Simulation summary

## dimanganese arsenide (P4/nmm, #129)
r2SCAN results
density ρ: 6.52 g/cm³
decomposition energy ΔE_d (compound minus competing phases): -3 meV per atom
atomisation energy per atom: 3.47 eV atom⁻¹
electronic DOS g(E_F): 0.42 per eV per atom

## Pd3Pb2S2 (R-3m)
r2SCAN results
density ρ: 9.09 g/cm³
decomposition energy ΔE_d (compound minus competing phases): 9 meV per atom
atomisation energy per atom: 3.89 eV atom⁻¹
electronic DOS g(E_F): 0.26 per eV per atom
experiment: Pd3Pb2S2 (laflammeite, monoclinic): density 9.41 g/cm³ (natural mineral, calculated from X-ray cell)

## YMgAu (P6̄2m, #189)
r2SCAN results
density ρ: 7.61 g/cm³
decomposition energy ΔE_d (compound minus competing phases): -37 meV per atom
atomisation energy per atom: 3.82 eV atom⁻¹
electronic DOS g(E_F): 0.70 per eV per atom

## SrIr₄B₄ (P4₂/n, #86)
r2SCAN results
density ρ: 12.75 g/cm³
decomposition energy ΔE_d (compound minus competing phases): -9 meV per atom
atomisation energy per atom: 6.65 eV atom⁻¹
electronic DOS g(E_F): 0.51 per eV per atom

## KO2 (C2/c)
r2SCAN results
density ρ: 2.06 g/cm³
decomposition energy ΔE_d (compound minus competing phases): 59 meV per atom
atomisation energy per atom: 3.05 eV atom⁻¹
experiment: KO2 (tetragonal, I4/mmm): density 2.16 g/cm³

## A-type Y2O3 (P-3m1)
r2SCAN results
density ρ: 5.54 g/cm³
decomposition energy ΔE_d (compound minus competing phases): 55 meV per atom
atomisation energy per atom: 7.17 eV atom⁻¹
experiment: Y2O3 (Ia-3): cohesive energy 7.257 eV per atom (heats of formation); Y2O3 (bcc, Ia-3): density 5.03 g/cm³

## YTaGe (P4/nmm, #129)
r2SCAN results
density ρ: 8.98 g/cm³
decomposition energy ΔE_d (compound minus competing phases): 4 meV per atom
atomisation energy per atom: 6.02 eV atom⁻¹
electronic DOS g(E_F): 0.31 per eV per atom

## Mg₂Al₂Te₂Se₃ (P3̄m1, #164)
r2SCAN results
density ρ: 4.11 g/cm³
decomposition energy ΔE_d (compound minus competing phases): 9 meV per atom
atomisation energy per atom: 3.58 eV atom⁻¹

## YCoAl₂ (Cmcm, #63)
r2SCAN results
density ρ: 4.75 g/cm³
decomposition energy ΔE_d (compound minus competing phases): 15 meV per atom
atomisation energy per atom: 4.50 eV atom⁻¹
electronic DOS g(E_F): 0.74 per eV per atom

## bismuth scandium oxide (R3c, #161)
r2SCAN results
density ρ: 7.27 g/cm³
decomposition energy ΔE_d (compound minus competing phases): 27 meV per atom
atomisation energy per atom: 5.51 eV atom⁻¹

## Y3C2 (C2/m)
r2SCAN results
density ρ: 4.70 g/cm³
decomposition energy ΔE_d (compound minus competing phases): 21 meV per atom
atomisation energy per atom: 5.94 eV atom⁻¹
electronic DOS g(E_F): 0.03 per eV per atom

## Cu₃Ni₄ScO₁₂ (Im3̄, #204)
r2SCAN results
density ρ: 6.14 g/cm³
decomposition energy ΔE_d (compound minus competing phases): 41 meV per atom
atomisation energy per atom: 4.65 eV atom⁻¹
electronic DOS g(E_F): 0.18 per eV per atom

## Fe₃CoGa (Cm, #8)
r2SCAN results
density ρ: 8.23 g/cm³
decomposition energy ΔE_d (compound minus competing phases): 57 meV per atom
atomisation energy per atom: 4.43 eV atom⁻¹
electronic DOS g(E_F): 0.44 per eV per atom

## Ba₃Sc₂O₇ (I4/mmm, #139)
r2SCAN results
density ρ: 5.39 g/cm³
decomposition energy ΔE_d (compound minus competing phases): 81 meV per atom
atomisation energy per atom: 5.86 eV atom⁻¹
electronic DOS g(E_F): 0.63 per eV per atom

## alpha-bismuth orthoniobate
r2SCAN results
density ρ: 7.24 g/cm³
decomposition energy ΔE_d (compound minus competing phases): -38 meV per atom
atomisation energy per atom: 5.65 eV atom⁻¹
experiment: BiNbO4 (phase not stated): density 7.297 g/cm³ (from XRD lattice parameters)

## alpha-arsenic(III) telluride
r2SCAN+D4 results
density ρ: 5.98 g/cm³
decomposition energy ΔE_d (compound minus competing phases): -3 meV per atom
experiment: density 6 g/cm³ (300 K)